melt-quenched amorphous InGaZnO4 (quench rate 3 K/ps), O atom (bonded to 3 In; 3.73 Å from the defect) at interstitial H (charge -1; as H on metal; nearest metals In at 1.8 Å, Zn at 1.9 Å, Zn at 2.1 Å, Zn at 2.3 Å and In at 3.2 Å) / r²SCAN (remark: not checked against measurements; a learned potential made the glass; usually not the lowest form at this charge; includes a lasting rearrangement of the glass; without the cell's charged background, about 0.2 eV higher per unit of positive charge; with the core hole its sign may differ) / initial-state ΔBE(O 1s) vs. the O mean in the defect-free film -0.48 eV / ΔEB(O 1s, initial state) with respect to the same site in the defect-free cell 0.09 eV
α-Al2O3, Hf at the Al position / HSE (remark: a further charge may be stable; this method missed its lab check) / highest thermodynamically stable charge state 1 e